Calculated properties

amorphous HfO2 with 6.7 OH per nm², reaction C8H11O3Si* + H* → C8H12O3Si at a full inhibitor layer of trimethoxy(phenyl)silane (bound by SiPh(OMe)3 + H* → SiC8H11O2* + CH4O; 2.5 per nm²), 1.19 nm² cell; transition-state theory on r²SCAN+rVV10 (remark: this method missed its lab check on layers' densities and losses; an unconfirmed saddle; one patch of a glass that a learned potential made; the loss may only thin the layer; with estimated vibrations); log10(r_net / s⁻¹) per site at 150 °C, competing reactions neglected -3.3; log10(r_net / s⁻¹) per site at 250 °C, competing reactions neglected 1.2; log10(r_net / s⁻¹) per site at 350 °C, competing reactions neglected 3.3; log10(r_net / s⁻¹) per site at 450 °C, competing reactions neglected 4.7
α-cristobalite SiO2(101) surface with a single-silanol density of 4.9 nm⁻², reaction Ru(PhEt)(Et-chd) → Ru(PhEt)* + Et-chd (with further changes of bonds; Ru(PhEt)(Et-chd) = (1-ethyl-1,4-cyclohexadiene)(ethylbenzene)ruthenium), 1.63 nm² supercell, gas pressure 10 Pa; transition-state theory on r²SCAN+rVV10 (remark: this method missed its lab check on sticking probabilities; a lower path may exist; other bonds change too; the saddle covers only part of the step; the saddle may be that of another motion; with estimated vibrations); log10(r_net / s⁻¹) per site at 150 °C, competing reactions neglected -12.8; log10(r_net / s⁻¹) per site at 250 °C, competing reactions neglected -10.8; log10(r_net / s⁻¹) per site at 350 °C, competing reactions neglected -9.4; log10(r_net / s⁻¹) per site at 450 °C, competing reactions neglected -8.3
TiN(111), with a full layer of O in the places of the next N, and H on one O in three, carrying the product of O-H* + CoCp(CO)2 → O-Co(CO)2* + CpH, reaction Co(CO)2* + H2 → Co(CO)(H2)* + CO, 0.93 nm² supercell, gas pressure 10 Pa; transition-state theory on r²SCAN+rVV10 (remark: not checked against measurements; includes a rearrangement of the surface; the precursor's own reaction is doubtful); log10(r_net / s⁻¹) per site at 150 °C, competing reactions neglected -13.1; log10(r_net / s⁻¹) per site at 250 °C, competing reactions neglected -10.0; log10(r_net / s⁻¹) per site at 350 °C, competing reactions neglected -7.9; log10(r_net / s⁻¹) per site at 450 °C, competing reactions neglected -6.4
clean W(110), reaction Ru(EtCp)2 → Ru(EtCp)* + EtCp* (Ru(EtCp)2 = bis(ethylcyclopentadienyl)ruthenium) at a full inhibitor layer of aniline (bound by aniline → C6H6N* + ½ H2; 2.7 per nm²), 1.48 nm² supercell, gas pressure 10 Pa; transition-state theory on r²SCAN+rVV10 (remark: not checked against measurements; a structure isn't fully relaxed; from a constrained structure, not a true saddle; the final products' energy is unknown; with estimated vibrations); log10(r_net / s⁻¹) per site at 150 °C, competing reactions neglected -47.3; log10(r_net / s⁻¹) per site at 250 °C, competing reactions neglected -38.6; log10(r_net / s⁻¹) per site at 350 °C, competing reactions neglected -32.7
bare Ru(0001), reaction MeSO3H → O3SMe* + H* (by O-H scission; MeSO3H = methanesulfonic acid), 1.01 nm² cell, gas at 10 Pa; transition-state theory on r²SCAN+rVV10 (remark: this method missed its lab check on sticking probabilities; a lower, reacted state exists); log10(r_net / s⁻¹) per site at 150 °C, competing reactions neglected 4.4; log10(r_net / s⁻¹) per site at 250 °C, competing reactions neglected 4.4; log10(r_net / s⁻¹) per site at 350 °C, competing reactions neglected 4.3; log10(r_net / s⁻¹) per site at 450 °C, competing reactions neglected 4.3